Calculated properties

amorphous In-Ga oxide (In:Ga = 3:1), O atom (bonded to 3 In; 3.92 Å from the defect) at an O vacancy (charge 0; the missing O was bonded to 4 In; nearest metals In at 1.9 Å, In at 2.1 Å, In at 2.3 Å, In at 3.0 Å and Ga at 3.2 Å); LAK on r²SCAN geometries (remark: such values missed their lab check; a learned potential made the glass; it may ionize in a larger cell); ¹⁷O C_Q: 3.61 MHz
a-InZnO (In:Zn = 2:1), O atom (bonded to 4 In; 3.00 Å from the defect) at interstitial H (charge -1; as H on metal; nearest metals Zn at 1.7 Å, In at 1.8 Å, Zn at 3.0 Å, In at 3.2 Å and In at 3.3 Å); LAK on r²SCAN geometries (remark: such values missed their lab check; a learned potential made the glass; usually not the lowest form at this charge); ¹⁷O C_Q: -2.63 MHz
amorphous In-Ga-Zn oxide (In:Ga:Zn = 4:1:1), O atom (bonded to 3 In and 1 Ga at 1.96 to 2.28 Å), defect-free, quenched sample 3; r2SCAN (remark: such values missed their lab check; a learned potential made the glass); ¹⁷O C_Q: -1.65 MHz; asymmetry ηQ of the quadrupole coupling tensor: 0.48
amorphous In-Ga-Zn-O (In:Ga:Zn = 1:1:4), O atom (bonded to 2 Ga and 1 Zn; 3.43 Å from the defect) at an O vacancy holding one H (charge -1; as H on metal; the missing O was bonded to 4 Zn; nearest metals Zn at 1.5 Å, Zn at 1.7 Å, In at 2.1 Å, Zn at 2.7 Å and Zn at 3.3 Å); HSE06 on r²SCAN geometries (remark: such values missed their lab check; a learned potential made the glass; it may ionize in a larger cell; metals trap two of the electrons, and in HSE06 such forms are almost never as stable as charge +1); ¹⁷O C_Q: 5.16 MHz
amorphous In-Ga-Zn-O (In:Ga:Zn = 4:2:3), O atom (bonded to 1 In and 2 Ga; 3.71 Å from the defect) at interstitial H (charge -1; as a hydroxyl; nearest metals Zn at 2.3 Å, Ga at 2.5 Å, Zn at 2.6 Å, In at 2.8 Å and Zn at 2.9 Å); r2SCAN (remark: such values missed their lab check; a learned potential made the glass; it may ionize in a larger cell; metals trap two of the electrons, and in HSE06 such forms are almost never as stable as charge +1; includes a lasting rearrangement of the glass); ¹⁷O C_Q: 4.60 MHz; asymmetry ηQ of the quadrupole coupling tensor: 0.60
amorphous In-Ga-Zn oxide (In:Ga:Zn = 2:1:1), O atom (bonded to 3 In; 3.16 Å from the defect) at an O vacancy holding one H (charge -1; as H on metal; the missing O was bonded to 2 In and 1 Ga; nearest metals In at 1.9 Å, Ga at 2.1 Å, In at 2.3 Å, Zn at 2.7 Å and Zn at 3.2 Å); r2SCAN (remark: such values missed their lab check; a learned potential made the glass; it may ionize in a larger cell; metals trap two of the electrons, and in HSE06 such forms are almost never as stable as charge +1); ¹⁷O C_Q: 5.49 MHz; asymmetry ηQ of the quadrupole coupling tensor: 0.07
a-InGaZnO4 at a low density of 5.24 g/cm³, O atom (bonded to 1 In, 1 Ga and 1 Zn at 1.85 to 2.09 Å), non-defective cell, melt-quench realization 2; r2SCAN (remark: such values missed their lab check; a learned potential made the glass); ¹⁷O C_Q: -2.91 MHz; asymmetry ηQ of the quadrupole coupling tensor: 0.80
amorphous In-Ga-Zn-O (In:Ga:Zn = 3:1:2), O atom (bonded to 1 In, 1 Ga and 2 Zn at 1.94 to 2.19 Å), non-defective cell, melt-quench realization 2; HSE06 on r²SCAN geometries (remark: such values missed their lab check; a learned potential made the glass); ¹⁷O C_Q: -3.74 MHz
amorphous In-Ga-Zn-O (In:Ga:Zn = 1:2:1), O atom (bonded to 1 In, 2 Ga and 1 Zn; to 1 In and 2 Ga without the defect; 3.65 Å from the defect) at interstitial H (charge -1; as a hydroxyl; nearest metals Zn at 2.3 Å, Ga at 2.4 Å, Zn at 2.9 Å, In at 2.9 Å and Ga at 3.0 Å); HSE06 on r²SCAN geometries (remark: such values missed their lab check; a learned potential made the glass; metals trap two of the electrons, and in HSE06 such forms are almost never as stable as charge +1; includes a lasting rearrangement of the glass); ¹⁷O C_Q: -2.86 MHz
amorphous In-Ga oxide (In:Ga = 1:5), O atom (bonded to 1 In and 2 Ga at 1.82 to 2.10 Å), defect-free, quenched sample 1; LAK on r²SCAN geometries (remark: such values missed their lab check; a learned potential made the glass); ¹⁷O C_Q: 4.47 MHz
amorphous In-Ga-Zn-O (In:Ga:Zn = 2:3:1), O atom (bonded to 3 In and 1 Zn; 2.65 Å from the defect) at an O vacancy holding one H (charge -1; as H on metal; the missing O was bonded to 2 In, 1 Ga and 1 Zn; nearest metals In at 1.5 Å, In at 1.8 Å, In at 2.6 Å, In at 2.8 Å and Ga at 3.4 Å); LAK on r²SCAN geometries (remark: such values missed their lab check; a learned potential made the glass; metals trap two of the electrons, and in HSE06 such forms are almost never as stable as charge +1); ¹⁷O C_Q: -3.03 MHz
amorphous In-Ga-Zn oxide (In:Ga:Zn = 5:1:3), O atom (bonded to 2 In and 2 Zn; 2.79 Å from the defect) at an O vacancy (charge 0; the missing O was bonded to 4 In; nearest metals In at 1.8 Å, In at 2.2 Å, In at 2.3 Å, In at 2.5 Å and In at 3.7 Å); r2SCAN (remark: such values missed their lab check; a learned potential made the glass); ¹⁷O C_Q: -3.04 MHz; asymmetry ηQ of the quadrupole coupling tensor: 0.52
a-InZnO (In:Zn = 1:3), O atom (bonded to 1 In and 3 Zn; 3.32 Å from the defect) at interstitial H (charge -1; as a hydroxyl; nearest metals Zn at 2.2 Å, Zn at 2.4 Å, Zn at 2.4 Å, In at 2.6 Å and Zn at 2.7 Å); HSE06 on r²SCAN geometries (remark: such values missed their lab check; a learned potential made the glass; it may ionize in a larger cell; metals trap two of the electrons, and in HSE06 such forms are almost never as stable as charge +1; includes a lasting rearrangement of the glass); ¹⁷O C_Q: 2.24 MHz
amorphous In-Ga-Zn-O (In:Ga:Zn = 1:3:2), O atom (bonded to 1 Ga and 3 Zn; 2.79 Å from the defect) at interstitial H (charge -1; as H on metal; nearest metals Ga at 1.6 Å, Ga at 2.4 Å, Zn at 2.4 Å, Ga at 2.8 Å and Zn at 2.9 Å); LAK on r²SCAN geometries (remark: such values missed their lab check; a learned potential made the glass; usually not the lowest form at this charge; includes a lasting rearrangement of the glass); ¹⁷O C_Q: -3.20 MHz
amorphous In-Ga-Zn-O (In:Ga:Zn = 3:1:1), O atom (bonded to 4 In; 3.22 Å from the defect) at an O vacancy holding two H (charge +2; as one H on metal and a hydroxyl; the missing O was bonded to 3 In; nearest metals In at 1.8 Å, In at 2.5 Å, In at 2.7 Å, Zn at 3.3 Å and In at 3.5 Å); HSE06 on r²SCAN geometries (remark: such values missed their lab check; a learned potential made the glass); ¹⁷O C_Q: -2.07 MHz
amorphous In-Ga-Zn oxide (In:Ga:Zn = 2:2:1), O atom (bonded to 2 In and 1 Zn; 2.28 Å from the defect) at interstitial H (charge -1; as a hydroxyl; nearest metals Ga at 2.3 Å, In at 2.4 Å, In at 2.4 Å, Zn at 2.5 Å and Ga at 2.5 Å); LAK on r²SCAN geometries (remark: such values missed their lab check; a learned potential made the glass; it may ionize in a larger cell; metals trap two of the electrons, and in HSE06 such forms are almost never as stable as charge +1); ¹⁷O C_Q: 4.67 MHz
amorphous In-Ga-Zn oxide (In:Ga:Zn = 3:2:1), O atom (bonded to 3 In and 1 Ga; 2.97 Å from the defect) at interstitial H (charge -1; as a hydroxyl; nearest metals Zn at 2.5 Å, Ga at 2.5 Å, In at 2.7 Å, In at 2.8 Å and Ga at 3.0 Å); HSE06 on r²SCAN geometries (remark: such values missed their lab check; a learned potential made the glass; metals trap two of the electrons, and in HSE06 such forms are almost never as stable as charge +1; the sign means little, as η is near 1); ¹⁷O C_Q: 2.19 MHz
a-InGaO (In:Ga = 1:1), O atom (bonded to 1 In and 2 Ga; to 1 In and 3 Ga without the defect; 3.13 Å from the defect) at an O vacancy (charge +2; the missing O was bonded to 2 In and 1 Ga; nearest metals Ga at 2.5 Å, In at 2.5 Å, In at 2.6 Å, Ga at 2.7 Å and In at 3.4 Å); HSE06 on r²SCAN geometries (remark: such values missed their lab check; a learned potential made the glass); ¹⁷O C_Q: 3.83 MHz
amorphous In-Ga-Zn-O (In:Ga:Zn = 1:3:6), O atom (bonded to 2 Ga and 1 Zn; 3.89 Å from the defect) at interstitial H (charge -1; as H on metal; nearest metals Zn at 1.7 Å, In at 1.8 Å, In at 2.7 Å, Zn at 3.3 Å and In at 3.4 Å); HSE06 on r²SCAN geometries (remark: such values missed their lab check; a learned potential made the glass; usually not the lowest form at this charge); ¹⁷O C_Q: 5.40 MHz
amorphous In2O3, O atom (bonded to 4 In; 3.93 Å from the defect) at an O vacancy holding two H (charge +2; as one H on metal and a hydroxyl; the missing O was bonded to 4 In; nearest metals In at 2.1 Å, In at 2.5 Å, In at 2.8 Å, In at 2.9 Å and In at 3.5 Å); r2SCAN (remark: such values missed their lab check; a learned potential made the glass); ¹⁷O C_Q: -2.70 MHz; asymmetry ηQ of the quadrupole coupling tensor: 0.88
amorphous Ga-Zn oxide (Ga:Zn = 1:1), O atom (bonded to 1 Ga and 3 Zn; 3.68 Å from the defect) at an O vacancy holding one H (charge -1; as H on metal; the missing O was bonded to 1 Ga and 3 Zn; nearest metals Ga at 1.5 Å, Zn at 1.7 Å, Zn at 1.8 Å, Zn at 2.0 Å and Ga at 3.3 Å); r2SCAN (remark: such values missed their lab check; a learned potential made the glass; metals trap two of the electrons, and in HSE06 such forms are almost never as stable as charge +1); ¹⁷O C_Q: 1.70 MHz; asymmetry ηQ of the quadrupole coupling tensor: 0.84
amorphous In-Ga-Zn-O (In:Ga:Zn = 5:1:6), O atom (bonded to 1 In and 2 Zn at 1.89 to 2.09 Å), non-defective cell, melt-quench realization 3; HSE06 on r²SCAN geometries (remark: such values missed their lab check; a learned potential made the glass); ¹⁷O C_Q: 5.03 MHz
amorphous In-Ga-Zn oxide (In:Ga:Zn = 1:1:2), O atom (bonded to 1 Ga and 3 Zn at 1.87 to 2.23 Å), defect-free, quenched sample 3; HSE06 on r²SCAN geometries (remark: such values missed their lab check; a learned potential made the glass); ¹⁷O C_Q: 3.25 MHz
amorphous In-Ga-Zn-O (In:Ga:Zn = 10:1:1), O atom (bonded to 4 In; 3.29 Å from the defect) at an O vacancy (charge 0; the missing O was bonded to 3 In; nearest metals In at 1.5 Å, In at 1.9 Å, In at 2.6 Å, In at 3.0 Å and In at 3.5 Å); HSE06 on r²SCAN geometries (remark: such values missed their lab check; a learned potential made the glass); ¹⁷O C_Q: -1.92 MHz